amorphous InGaZnO4 of low density (5.53 g/cm³), O atom (bonded to 1 In, 1 Ga and 1 Zn at 1.79 to 2.14 Å), defect-free, quenched sample 8 by DFT-r2SCAN (remark: such values missed their lab check; a learned potential made the glass) => ¹⁷O quadrupole coupling C_Q (eQV_zz/h) 5.40 MHz, EFG asymmetry parameter η 0.49